Formula; Space group; Case; Theory; Volume per atom [Å³ per atom]
Nb7CrN8; P-3m1, trigonal; -; DFT (PBEsol); 10.3
In5Sb4Bi; R3m, rhombohedral; +1.6% (0001) biaxial strain; DFT (PBEsol); 36.1